Simulation summary

Formula; Symmetry; System; Functional; Result
Ge3Si3N8; Imm2; +0.75% uniaxial strain along [100]; PBE+D3(BJ); harmonic average of the effective mass of holes over crystal directions 0.776 m_e
ordered Mg0.75Zn0.25O; P4/mmm; -; PBE+D3; calculated smallest valence-to-conduction band gap at the same k-point 3.546 eV
Ca2In2O5; Ima2; biaxial ε∥ = +1%, (001) plane; MACE-MPA-0 (machine-learned potential); V/N 14.9 A^3/atom
WSiC2; P3m1; +1.5% shear strain between [1-100] and [0001]; GGA-PBEsol; "density of states within about 0.2 eV of the Fermi energy 0.333 states/eV per atom; total energy per atom referenced to zero strain 0.400 meV/atom; shear stress τ 0.788 GPa"